TiPo (P63/mmc) by hybrid DFT (HSE06) -> density of states N(E) averaged over approximately E_F ± 0.2 eV 0.443 states/eV per atom, average band velocity magnitude at E_F 2.630 10⁵ m/s
tetragonal SnCd3SSe3 (I4mm) by DFT-PBEsol -> density of states N(E) averaged over approximately E_F ± 0.2 eV 0.176 states/eV per atom
rhombohedral MoIr (R-3m) by MS0 -> density of states N(E) averaged over approximately E_F ± 0.2 eV 0.734 states/eV per atom, average band velocity magnitude at E_F 6.701 10⁵ m/s, total energy with respect to the Pmma structure 234.7 meV/atom
tetragonal Mg2SiTe4 (I-42m) by SevenNet-l3i5+D3(BJ) (machine-learned potential) -> shear modulus (VRH average) 9.39 GPa, modulus of elasticity (Hill average) 25.21 GPa, c11 36.43 GPa, c12 15.04 GPa, c13 28.07 GPa, c33 39.92 GPa
Pt5Cu2Al7 (Cmmm) by PET-OMat-S (machine-learned potential) -> volume 14.4 Å3/atom
tetragonal VNi3Se4 (P-42m), +2% biaxial strain in the (001) plane by hybrid DFT (HSE06) -> volume 19.4 Å3/atom
ScAgSnS4 (Imma) by AM05 (remark: doubtful: it includes the strain energy of another functional's geometry) -> enthalpy of formation -0.93 eV atom⁻¹
Cs4Pd2Te3Se (C2/m), Cm order with 0% unlike pairs by MACE-MPA-0 (machine-learned potential) -> enthalpy of formation -0.84 eV atom⁻¹
CoRu8 (I4/mmm) by DFT-PBEsol -> lowest optical phonon frequency at Γ (imaginary shown as negative) 144.6 cm⁻¹
hexagonal AgAuAl2O4 (P-6m2) by vdW-DF-C09 -> calculated min. direct gap 2.008 eV
hexagonal Mg4Pd2GaAl (P-6) by PET-MAD-S 1.6 (machine-learned potential) -> bulk modulus B 80 GPa
table salt, +2.25% biaxial strain in the (110) plane, other dimensions held by DFT-PBEsol -> calculated bandgap energy 4.79 eV; vs expt.: unstrained NaCl (NaCl structure, Fm-3m): band gap = 8.5 eV (approximate value)